Simulation summary

When Ti4InAg5Al6 (Fmmm) is calculated with MACE-MPA-0 (machine-learned potential), the polycrystalline transverse sound velocity is 2.969 km s⁻¹ and the Debye temperature from elastic wave velocities is 385.1 K.
We ran hybrid DFT (HSE06) on a (100)-cut slab of AgAlO₂ (about 11 Å thick) and found that its calculated Eg (direct) is 2.220 eV.
When substitutional magnesium on the copper site in Na₅CuO₂S (P4/mmm) (1 in 4) is calculated with MACE-MPA-0 (machine-learned potential), the substitution energy E_sub is -0.7 eV.
When substitutional nickel on the copper site in V₂CuAl (P4/mmm) (1 in 8) is calculated with hybrid DFT (HSE06), the substitution energy E_sub is -0.4 eV.
When the (110) surface of CoNiCu3Al5 (P4mm) (4.1 Å film) is calculated with DFT (r2SCAN), the surface energy per unit area is 1.5 J/m².
We ran DFT (PBEsol) on the (001) surface of TaPt₂ (Pnma) (4.3 Å film) and found that its electronic DOS in a window of about ±0.2 eV centered on the Fermi energy is 0.600 states/eV per atom.
We ran DFT (r2SCAN) on Au6Ag2Zn3 (C2/m) and found that its electronic DOS in a window of about ±0.4 eV centered on the Fermi energy is 0.248 states/eV per atom.
We ran DFT (r2SCAN) on Ca₂Rh₂In₇Sn (Pmm2) (middle pair) and found that its electronic DOS in a window of about ±0.4 eV centered on the Fermi energy is 0.243 states/eV per atom.
When ordered In₀.₇₅Ga₀.₂₅Te₀.₂₅Se₀.₇₅ (Pm) is calculated with DFT (LDA) (remark: doubtful: it includes the strain energy of another functional's geometry), the enthalpy of formation is -0.4 eV/atom.
We ran hybrid DFT (HSE06) on a neutral scandium vacancy (13-fold site) in Sc₆PtSn₂ (P31m) (27-atom cell) and found that its electronic DOS in a window of about ±0.4 eV centered on the Fermi energy is 0.726 states/eV per atom.
We ran r2SCAN+D3(BJ) on substitutional niobium on the titanium site in TiSe₂ (C2/m) (1 in 12) and found that its electronic DOS in a window of about ±0.4 eV centered on the Fermi energy is 0.344 states/eV per atom.
When substitutional cadmium on the vanadium site in zircon-type YVO₄ (1 in 6) is calculated with DFT (r2SCAN), the calculated width of the largest electronic gap close to EF is 2.301 eV and the calculated energy gap between occupied and unoccupied states is 0.318 eV. As measured, undoped YVO4 (I41/amd) has an optical gap of 4.0 eV (approximate absorption edge).
When Zn2CdHgTe2Se2 (C2) is calculated with OFR2 (remark: doubtful: it includes the strain energy of another functional's geometry), the mixing energy relative to Zn₂CdHgSe₄ and Zn₂CdHgTe₄ in the I4̄2m structure is 6.924 meV/atom.
When Ta₄Ti₂SnPb (C2) is calculated with DFT (LDA) (remark: doubtful: it includes the strain energy of another functional's geometry), the enthalpy of formation is 0.0 eV/atom.
When a neutral O vacancy (next to 1 Nb) in VNbW2O10 (P4mm) (28-atom cell) is calculated with DFT (PBEsol), the electronic DOS in a window of about ±0.4 eV centered on the Fermi energy is 0.331 states/eV per atom, the electron spin polarization in an energy window around EF is 13.15 % and the largest on-site spin moment is 0.517 μB.
We ran DFT (PBEsol) on LaZrSbO₆ (P312) and found that its enthalpy of formation is -2.7 eV/atom.
When Cd substituting for Ga (site 1 of 3) in In2Ga5Sb7 (I-4m2) (1 in 10) is calculated with DFT (PBEsol), the calculated energy gap between occupied and unoccupied states is 0.000 eV.
We ran DFT (r2SCAN) on substitutional sodium on the iridium site in CuAu-type NbIr (1 in 16) and found that its substitution energy E_sub is 3.4 eV.
We ran DFT (PBEsol) on the (110) surface of Al2AsBi (I-42d) (8.5 Å film) and found that its EA is 4.2 eV.
We ran hybrid DFT (HSE06) on HfNiPdSn (F-43m) and found that its volume is 16 Å3/atom.
We ran hybrid DFT (HSE06) on ferroelectric orthorhombic ZrO₂ and found that its calculated width of the largest electronic gap close to EF is 5.500 eV and its calculated energy gap between occupied and unoccupied states is 5.500 eV. In the lab, ZrO2 (phase not stated) shows a band gap of 5.8 eV (indirect).
We ran hybrid DFT (HSE06) on the (001) surface of InHBr (C2/m) (4.5 Å film) (remark: doubtful: it includes the strain energy of another functional's geometry) and found that its surface energy per unit area is 0.0 J/m².
When Co substituting for Ni (next to 2 In, 6 Ni and 3 Sb) in Ni6In2SnSb (P-6m2) (1 in 24) is calculated with PET-OMat-S (machine-learned potential), the substitution energy E_sub is 0.3 eV.
When a neutral scandium vacancy (12-fold site) in Sc₈Te (P6̄2m) (27-atom cell, Sc-rich) is calculated with hybrid DFT (HSE06) (remark: doubtful: it includes the strain energy of another functional's geometry), the E_form is 1.9 eV.